CsZn4Sb3O12 (space group R3), Mössbauer hyperfine parameters of 121Sb
functional: r²SCAN
isomer shift against InSb (Sb): 7.71 mm/s
quadrupole coupling (Sb): 2.15 mm/s
field gradient Vzz (Sb): -4.90 ×10²¹ V/m²
field gradient's asymmetry (Sb): 0.83

Ti3CSb (space group Cmcm), 121Sb Mössbauer spectrum
functional: r²SCAN
isomer shift against InSb (Sb): 1.79 mm/s
quadrupole coupling (Sb): -4.52 mm/s
field gradient Vzz (Sb): 10.3 ×10²¹ V/m²
field gradient's asymmetry (Sb): 0.80

BaSbTe2F (space group P4/nmm), 121Sb Mössbauer spectrum
functional: r2SCAN+rVV10
isomer shift against InSb (Sb): -5.10 mm/s
quadrupole coupling (Sb): 4.02 mm/s
field gradient Vzz (Sb): -9.18 ×10²¹ V/m²
field gradient's asymmetry (Sb): 0.00

Sn2SbSe3 (space group Immm), Mössbauer hyperfine parameters of 121Sb
functional: r2SCAN+rVV10
isomer shift against InSb (Sb): -6.12 mm/s
quadrupole coupling (Sb): 9.19 mm/s
field gradient Vzz (Sb): -21.0 ×10²¹ V/m²
field gradient's asymmetry (Sb): 0.77

PdSbTe4 (space group P2/m), 121Sb Mössbauer spectrum
functional: r2SCAN+rVV10
isomer shift against InSb (Sb): -3.80 mm/s
quadrupole coupling (Sb): -2.33 mm/s
field gradient Vzz (Sb): 5.31 ×10²¹ V/m²
field gradient's asymmetry (Sb): 0.83

Pd8In2Sb (space group C2/m), Mössbauer hyperfine parameters of 121Sb
functional: r²SCAN
isomer shift against InSb (Sb): 1.54 mm/s
quadrupole coupling (Sb): 3.74 mm/s
field gradient Vzz (Sb): -8.54 ×10²¹ V/m²
field gradient's asymmetry (Sb): 0.11

sodium thioantimonite (Na3SbS3) (space group P2_13), Mössbauer hyperfine parameters of 121Sb
functional: r²SCAN
isomer shift against InSb (Sb): -3.31 mm/s
quadrupole coupling (Sb): 10.80 mm/s
field gradient Vzz (Sb): -24.6 ×10²¹ V/m²
field gradient's asymmetry (Sb): 0.00

K3YSb2Se6 (space group C2/m), 121Sb Mössbauer spectrum
functional: r2SCAN+rVV10
isomer shift against InSb (Sb): -8.38 mm/s
quadrupole coupling (Sb): 0.47 mm/s
field gradient Vzz (Sb): -1.07 ×10²¹ V/m²
field gradient's asymmetry (Sb): 0.02

Y2SnSb (space group Cmcm), Mössbauer hyperfine parameters of 121Sb
functional: r2SCAN+rVV10
isomer shift against InSb (Sb): 1.48 mm/s
quadrupole coupling (Sb): 1.79 mm/s
field gradient Vzz (Sb): -4.08 ×10²¹ V/m²
field gradient's asymmetry (Sb): 0.01

Sr2HoSbO6 (space group P2_1/c), Mössbauer hyperfine parameters of 121Sb
functional: r²SCAN
isomer shift against InSb (Sb): 8.41 mm/s
quadrupole coupling (Sb): -0.34 mm/s
field gradient Vzz (Sb): 0.78 ×10²¹ V/m²
field gradient's asymmetry (Sb): 0.87

Sc12Co5Sb (space group Immm), Mössbauer hyperfine parameters of 121Sb
functional: r²SCAN
isomer shift against InSb (Sb): 1.87 mm/s
quadrupole coupling (Sb): 1.85 mm/s
field gradient Vzz (Sb): -4.21 ×10²¹ V/m²
field gradient's asymmetry (Sb): 0.68

RbTi2SbO6 (space group C2/c), Mössbauer hyperfine parameters of 121Sb
functional: r²SCAN
isomer shift against InSb (Sb): -3.73 mm/s
quadrupole coupling (Sb): 14.73 mm/s
field gradient Vzz (Sb): -33.6 ×10²¹ V/m²
field gradient's asymmetry (Sb): 0.16

C4H16In2N2S7Sb2 (space group C2/c), Mössbauer hyperfine parameters of 121Sb
functional: r2SCAN+rVV10
isomer shift against InSb (Sb): -3.78 mm/s
quadrupole coupling (Sb): 11.43 mm/s
field gradient Vzz (Sb): -26.1 ×10²¹ V/m²
field gradient's asymmetry (Sb): 0.04

Dy4GaSbS9 (space group Aea2), Mössbauer hyperfine parameters of 121Sb
functional: r²SCAN
isomer shift against InSb (Sb): -4.57 mm/s
quadrupole coupling (Sb): 11.19 mm/s
field gradient Vzz (Sb): -25.5 ×10²¹ V/m²
field gradient's asymmetry (Sb): 0.65

Pt5GeSb (space group P4/mmm), Mössbauer hyperfine parameters of 121Sb
functional: r²SCAN
isomer shift against InSb (Sb): 0.66 mm/s
quadrupole coupling (Sb): -2.07 mm/s
field gradient Vzz (Sb): 4.72 ×10²¹ V/m²
field gradient's asymmetry (Sb): 0.00

Ba2Au3Ga4Sb (space group P-4m2), Mössbauer hyperfine parameters of 121Sb
functional: r²SCAN
isomer shift against InSb (Sb): -1.58 mm/s
quadrupole coupling (Sb): 10.49 mm/s
field gradient Vzz (Sb): -23.9 ×10²¹ V/m²
field gradient's asymmetry (Sb): 0.00